Crystal	Symmetry	System	Functional	Volume per atom [Å³/atom]
VZnAlGa	Pmm2, no. 25	4:4 superlattice	r2SCAN meta-GGA	14.2
TiTaRe$_{2}$Mo$_{2}$	Pm, no. 6	2:2 superlattice	PET-OMAD-S (machine-learned potential)	16.2
RhAuCd$_{2}$In$_{2}$	P4mm, no. 99	1:1 superlattice	r2SCAN meta-GGA	22.2
U$_{2}$BiSbTe$_{2}$	P2$_{1}$/m, no. 11	2:2 superlattice	r2SCAN meta-GGA	30.3